DFT results

gas-phase dissociation CoCl2(NCMe) → CoCl(NCMe) + Cl, NCMe: acetonitrile
functional: PBE0-D3(BJ)//ωB97X-D3(BJ)
remark: not checked against measurements
dissociation energy at 0 K: 3.53 eV

gas-phase dissociation nPrCHO → CH3CH2CH2CO + H, parent molecule: butanal
functional: PBE0-D3(BJ)//ωB97X-D3(BJ)
remark: not checked against measurements
dissociation energy at 0 K: 3.64 eV

gas-phase dissociation AlCl(OSiMe3) → AlCl + OSiMe3
functional: r²SCAN-D4//ωB97X-D3(BJ)
remark: not checked against measurements
dissociation energy at 0 K: 3.81 eV

the gas-phase dissociation Ir(CO)2 → Ir(CO) + CO
functional: B2GP-PLYP-D3(BJ)//ωB97X-D3(BJ)
remark: not checked against measurements
dissociation energy at 0 K: 2.10 eV

gas-phase dissociation OsCp → Os + Cp
functional: ωB97M-V//ωB97X-D3(BJ)
remark: not checked against measurements; unsure, as CCSD(T) disagrees; a structure keeps a stray imaginary mode
dissociation energy at 0 K: 3.05 eV

gas-phase dissociation Si(OH)2(OMe) → Si(OH)2 + OCH3
functional: PBE0-D3(BJ)//ωB97X-D3(BJ)
remark: not checked against measurements
dissociation energy at 0 K: 2.81 eV

the gas-phase dissociation AlMe2(OSiMe3) → AlMe2 + OSiMe3
functional: ωB97M-V//ωB97X-D3(BJ)
remark: not checked against measurements
dissociation energy at 0 K: 5.93 eV

dissociation of InClI into InI and Cl in the gas phase
functional: r²SCAN-D4//ωB97X-D3(BJ)
remark: not checked against measurements
dissociation energy at 0 K: 2.21 eV

gas-phase dissociation SbH2(NMe2) → SbH(NMe2) + H
functional: ωB97M-V//ωB97X-D3(BJ)
remark: not checked against measurements
dissociation energy at 0 K: 2.64 eV

the gas-phase dissociation InOF → InO + F
functional: CCSD(T)//ωB97X-D3(BJ)
remark: not checked against measurements
dissociation energy at 0 K: 4.12 eV

gas-phase dissociation ZnCl(OMe) → Zn(OMe) + Cl
functional: CCSD(T)//ωB97X-D3(BJ)
remark: not checked against measurements
dissociation energy at 0 K: 4.53 eV

the gas-phase dissociation VCl → V + Cl
functional: PBE0-D3(BJ)//ωB97X-D3(BJ)
remark: not checked against measurements; a ground state's spin is unsure
dissociation energy at 0 K: 4.68 eV